Calculated properties

MgAl10O16(NO2)6(NO3)6 (space group C2/m), spin-unpolarized; r2SCAN+rVV10; average volume per atom 11.0 Å³ per atom
YRuSn2 (space group Cmcm), spin-unpolarized; DFT (r2SCAN); average volume per atom 21.6 Å³ per atom